Simulation summary

At the r²SCAN+rVV10 level, the reaction Si-O + HF → Si-F + H-O of one molecule with one Si-O bond in amorphous-phase Na<sub>2</sub>Si<sub>2</sub>O<sub>5</sub> (attack on Si with 4 O ligands, at one bond of length 1.57 Å selected for a low TS, leaving O attached to 1 Si and 3 Na at 94°, 99° and 127° relative to the bond) (remark: a learned potential made the glass; other bonds change too; the attacked bond doesn't fully break) shows a zero-point correction to the reaction energy (from the free gas and the empty glass) of 0.11 eV.

At the r²SCAN+rVV10 level, the etch step (*N)2Si(OH)2 + H2O(g) + NH3(g) → (*N)Si(OH)3 + *NH + NH3(g) (H2O breaking the Si-N back bond, with NH3 as the proton's relay; once the site has reacted with 1 H2O; the site also has a dative bond to *NH2) on β-Si<sub>3</sub>N<sub>4</sub>(0001) terminated with 6.0 NH<sub>2</sub>/nm² and 6.0 NH/nm² (periodic surface cell, 1.50 nm² in area) (remark: other bonds change too) shows a zero-point correction to the reaction energy (from the separated reactants to the separated products) of 0.07 eV.

At the r²SCAN+rVV10 level, the ligand transfer F* + SiHCl(CH3)2 → Cl* + SiHF(CH3)2, which hands Cl to the added Zn atom (originally bonded to 5 F) on ZnF<sub>2</sub>(110) with one added ZnF<sub>2</sub> unit (periodic surface cell, 1.65 nm² in area) (remark: the product has a lower form) shows a zero-point correction to the reaction energy (from the separated reactants to the separated products) of 0.00 eV.

At the r²SCAN+rVV10 level, the reaction In-O + HBr → In-Br + H-O of one molecule with one In-O bond in amorphous InGaZnO4 (at one 2.2 Å bond picked as typical, with the attacked In bonded to 5 O, and the leaving O to 2 Zn and 2 In at angles of 103°, 104° and 105° to the bond) (remark: a learned potential made the glass; other bonds change too; the molecule falls apart with no barrier) shows a zero-point correction to the reaction energy (from the free gas and the empty glass) of 0.17 eV.